| Crystal | System | Functional | Remark | Result |
|---|---|---|---|---|
| helium–titanium neutral-atom pair in isolation | lowest electronic state found, relative to the separate atoms | scalar-relativistic r2SCAN | not checked against measurements; r2SCAN's free Ti atom has a configuration that isn't the lowest in CCSD(T) | interaction potential at an internuclear distance of 1 Å 14.02 eV; interaction potential at an internuclear distance of 1.1 Å 9.015 eV; interaction potential at an internuclear distance of 1.2 Å 5.696 eV; interaction potential at an internuclear distance of 1.3 Å 3.556 eV; interaction potential at an internuclear distance of 1.4 Å 2.203 eV; interaction potential at an internuclear distance of 1.5 Å 1.364 eV |
| germanium–arsenic neutral-atom pair in isolation | lowest electronic state found, relative to the separate atoms | scalar-relativistic r2SCAN | not checked against measurements | interaction potential at an internuclear distance of 1.2 Å 42.45 eV; interaction potential at an internuclear distance of 1.3 Å 26.28 eV; interaction potential at an internuclear distance of 1.4 Å 15.60 eV; interaction potential at an internuclear distance of 1.5 Å 8.498 eV; interaction potential at an internuclear distance of 1.6 Å 3.809 eV; interaction potential at an internuclear distance of 1.8 Å -1.103 eV |